Calculated properties

With r²SCAN, we obtain for Rh substituting for Zn in ilmenite-type ZnGeO3 (R-3) (1 in 8) a ΔE_sub of 3.70 eV.